Computed values

LaAuBi (space group C2/m); r2SCAN+rVV10; electric field gradient Vzz at Au: 19.7 ×10²¹ V/m²; η of the EFG at Au: 0.23
Ba2RhAuN (space group P4/mmm); r2SCAN+rVV10; electric field gradient Vzz at Au: -3.53 ×10²¹ V/m²; η of the EFG at Au: 0.00; magnitude of the Au quadrupole coupling constant: 46.6 MHz; highest-frequency Au NQR line: 23.3 MHz
YHfTiIr2 (space group I-4m2); r2SCAN; electric field gradient Vzz at Ir: -17.1 ×10²¹ V/m²; η of the EFG at Ir: 0.19
IrVSe4 (space group Cm); r2SCAN+rVV10; electric field gradient Vzz at Ir: 9.77 ×10²¹ V/m²; η of the EFG at Ir: 0.32; magnitude of the Ir quadrupole coupling constant: 193 MHz; highest-frequency Ir NQR line: 98.0 MHz
TlHgO(PO4) (space group C2/c); r2SCAN; electric field gradient Vzz at Tl: -41.6 ×10²¹ V/m²; electric field gradient Vzz at Hg: -41.3 ×10²¹ V/m²; η of the EFG at Hg: 0.75; magnitude of the Hg quadrupole coupling constant: 386 MHz; highest-frequency Hg NQR line: 210 MHz
Mg2Ir2B (space group Immm); r2SCAN; electric field gradient Vzz at Ir: -31.2 ×10²¹ V/m²; η of the EFG at Ir: 0.58
Y2Cr2C3 (space group C2/m); r2SCAN; electric field gradient Vzz at Y: 6.95 ×10²¹ V/m²; η of the EFG at Y: 0.44; electric field gradient Vzz at Cr: -6.39 ×10²¹ V/m²; η of the EFG at Cr: 0.13; magnitude of the Cr quadrupole coupling constant: 23.2 MHz; highest-frequency Cr NQR line: 11.6 MHz
La8YMg2 (space group C2/m); r2SCAN; electric field gradient Vzz at Y: 3.38 ×10²¹ V/m²; η of the EFG at Y: 0.19; electric field gradient Vzz at Mg: 0.18 ×10²¹ V/m²; η of the EFG at Mg: 0.04; magnitude of the Mg quadrupole coupling constant: 0.866 MHz; highest-frequency Mg NQR line: 0.260 MHz
PrIrP (space group I41md); r2SCAN; electric field gradient Vzz at Ir: 39.1 ×10²¹ V/m²; η of the EFG at Ir: 0.17; magnitude of the Ir quadrupole coupling constant: 772 MHz; highest-frequency Ir NQR line: 388 MHz; η of the EFG at P: 0.18
Tl3IrF6 (space group Immm); r2SCAN; electric field gradient Vzz at Ir: 4.93 ×10²¹ V/m²; η of the EFG at Ir: 0.49; magnitude of the Ir quadrupole coupling constant: 97.3 MHz; highest-frequency Ir NQR line: 50.6 MHz
ordered Ba0.5Sr0.5AuBi (space group P-3m1); r2SCAN+rVV10; electric field gradient Vzz at Au: 31.7 ×10²¹ V/m²; η of the EFG at Au: 0.00; magnitude of the Au quadrupole coupling constant: 419 MHz; highest-frequency Au NQR line: 209 MHz
Mg16AuAl12 (space group Cm); r2SCAN; electric field gradient Vzz at Au: -11.5 ×10²¹ V/m²; η of the EFG at Au: 0.90; magnitude of the Au quadrupole coupling constant: 152 MHz; highest-frequency Au NQR line: 85.7 MHz